## the gas-phase dissociative electron attachment e⁻ + CBr3 → CBr2 + Br⁻
PBE0-D3(BJ)//ωB97X-D3(BJ) results
remark: not checked against measurements
0 K thermochemical limit for the reaction: -0.74 eV

## 4H-silicon carbide, vacancy–phosphorus complex (VSi–PSi), 4H polytype, charge -1, spin 1, on the hexagonal site of Si and the quasi-cubic site of Si, about Cs symmetry, nucleus: C with 3 Si at 1.82 to 1.83 Å, with the most spin, mean of 2 alike
r²SCAN on HSE06 geometries results
remark: in a test radical the isotropic part was over 25% off the all-electron value
isotropic HFCC for ¹³C: 79.1 MHz
dipolar ¹³C hyperfine coupling constant T (A∥ = a_iso + 2T): 25.7 MHz